Calculated properties

DFT (r2SCAN) predicts that a two-dimensional crystal of TeSe2 has an ionization potential of 5.46 eV.

MACE-MPA-0 (machine-learned potential) predicts that FeCo6NiPd (space group Cm) has a transverse speed of sound in a polycrystal of 3.109 km/s and an elastic Debye temperature of 455.0 K.

hybrid DFT (HSE06) predicts that Ag3RbBr6 (space group P1, No. 1) has a calculated widest gap near the Fermi level of 2.487 eV.

r²SCAN+rVV10 gives a (100)-oriented surface of AlZn2CaSi (space group I-4m2, No. 119) (t_film = 8.0 Å) a calculated band gap of 0.00 eV.

DFT (r2SCAN) gives a neutral vacant Mo site (Va_Mo) (10-fold site) in Mo3Si4 (space group I4/mmm, No. 139) (35-atom host supercell) a mean outward shift of the defect site's first shell of neighbours of -0.044 Å and a largest shift of a host atom of 0.072 Å.

HISS gives MgZr3Ir2NiAlGa (space group Pm) a density of states within about 0.4 eV of the Fermi level of 0.429 states/eV per atom.

DFT (r2SCAN) gives Rh5ZrP (space group P4/mmm, No. 123) a density of states within about 0.4 eV of the Fermi level of 0.670 states/eV per atom.

DFT-PBEsol gives a (10-10)-oriented surface of FeTaB (space group P-62m, No. 189) (t_film = 20.5 Å) (remark: doubtful: the cells may be in different spin or electronic states, so their differences needn't come from the stated change) a shortest distance between two atoms of 2.092 Å.

EV93 predicts that a (010)-oriented surface of InAg2Au6 (space group C2/m, No. 12) (t_film = 8.3 Å) (remark: doubtful) has a density of states within about 0.2 eV of the Fermi level of 0.339 states/eV per atom.

DFT-PBEsol gives a substitutional Ba impurity at the La site (Ba_La) in AlYLaMg (space group F-43m, No. 216) (1/8 substitution) a substitution energy of 0.91 eV.

AM05 gives a neutral vacant S site (Va_S) (next to 3 Cr) in Cr3TaS8 (space group R-3m, No. 166) (24-atom host supercell) a density of states within about 0.4 eV of the Fermi level of 0.436 states/eV per atom, a spin polarisation near the Fermi level of 77.76 %, a net spin moment of the cell of 15.97 μB and a largest spin moment on one atom of 2.855 μB.

DFT-PBEsol predicts that Zn3Au3Ti (space group R-3, No. 148) has an elastic constant C13 of 103.0 GPa, an elastic constant C33 of 200.6 GPa, an elastic constant C44 of 41.32 GPa, a largest spin moment on one atom of 0.302 μB, a Poisson's ratio (Hill average) of 0.360 and a longitudinal speed of sound in a polycrystal of 3.916 km/s.

r²SCAN+rVV10 predicts that a neutral Pb-on-Ga antisite (Pb_Ga) (site 1 of 2) in PbGa2Br6 (space group R3, No. 146) (36-atom host supercell) has a net spin moment of the cell of 1 μB and a largest spin moment on one atom of 0.342 μB.

DFT (r2SCAN) predicts that RhZnMgO4 (space group Imma, No. 74) has a lattice constant a of 5.894 Å, a lattice constant b of 6.085 Å and a lattice constant c of 8.382 Å.

HSEsol predicts that a (001)-oriented surface of Pt2Co5 (space group C2/m, No. 12) (t_film = 11.4 Å) has a net moment of 1.58 μB per atom.

HISS+SOC gives a (001)-oriented surface of lithium cadmium borate (space group P-1, No. 2) (t_film = 5.5 Å) a calculated band gap of 5.31 eV.

HISS gives the (010) surface of Na3SbCo2O6 (space group C2/m) (13.6 Å film) a net moment of 0.50 μB per atom.

r²SCAN+D3(BJ) predicts that Y3SbO7 (space group Cmcm) has a calculated widest gap near the Fermi level of 3.885 eV and a calculated gap between filled and empty levels of 3.885 eV.

HSEsol predicts that a two-dimensional crystal of Sb4STe5 (space group Cm, No. 8) (3L) (remark: doubtful) has an electron affinity of 4.22 eV.

PET-OMAD-S+D3(BJ) (machine-learned potential) gives InAl4GaSe5S (space group Cm) a volume of 23.4 Å³ per atom.

hybrid DFT (HSE06) gives a neutral vacant Pt site (Va_Pt) in Ag4Au3Pt (space group P-1, No. 2) (32-atom host supercell) a density of states within about 0.4 eV of the Fermi level of 0.255 states/eV per atom.

DFT-PBEsol gives a neutral vacant Co site (Va_Co) (site 7 of 13) in PdCo13 (space group Cm, No. 8) (42-atom simulation cell, Pd-rich chemical potentials) a defect formation energy of 2.09 eV.

DFT-PBEsol predicts that a (10-10)-oriented surface of SnCaN2 (space group R-3m, No. 166) (t_film = 9.5 Å) has a surface energy of 2.29 J/m².

rev-vdW-DF2 gives a neutral Al-on-Ru antisite (Al_Ru) (site 2 of 3) in Al4Ir3Ru3Ti2 (space group Imm2, No. 44) (vs. pure elements, 24 atoms/cell) (remark: doubtful: it includes the strain energy of another functional's geometry) a defect formation energy of 1.52 eV.

DFT-PBEsol predicts that Co substituting for Ni (site 2 of 3) in Fe7PtNi6 (space group P4/mmm) (8.33% Co) has a density of states within about 0.4 eV of the Fermi level of 0.884 states/eV per atom and a spin polarisation near the Fermi level of -31.08 %.

DFT (r2SCAN) predicts that Zn substituting for Cd in Mg3CdSe4 (space group P-43m) (1 in 8) has a substitution energy of -0.07 eV.

hybrid DFT (HSE06) predicts that a neutral Ca-on-Au antisite (Ca_Au) (site 1 of 3) in CuAu5Ca6 (space group Cmmm, No. 65) (36-atom host supercell) has a density of states within about 0.4 eV of the Fermi level of 0.561 states/eV per atom.

HISS predicts that a (001)-oriented surface of BiCuO3 (space group P2_1/c, No. 14) (t_film = 12.6 Å) has a calculated band gap of 2.33 eV.

optB88-vdW gives a substitutional Ta impurity at the Ti site (Ta_Ti) in TiHf4C5 (space group I4/m, No. 87) (1/4 substitution) a density of states within about 0.4 eV of the Fermi level of 0.144 states/eV per atom.

DFT-PBEsol gives a substitutional Nb impurity at the vanadium site (Nb_V) (site 3 of 3) in V3Ba2O9 (space group P2_1, No. 4) (1/6 substitution) a net spin moment of the cell of 2 μB and a largest spin moment on one atom of 1.308 μB.

HISS gives SnZnAsSb (space group Cc, No. 9) a calculated widest gap near the Fermi level of 0.859 eV and a calculated gap between filled and empty levels of 0.859 eV.

hybrid DFT (HSE06) predicts that a substitutional Pt impurity at the Al site (Pt_Al) (site 2 of 2) in monocalcium aluminate (space group P2_1/m, No. 11) (with 6.25% platinum) has a calculated gap between filled and empty levels of 2.739 eV, a net spin moment of the cell of 1 μB and a largest spin moment on one atom of 0.612 μB.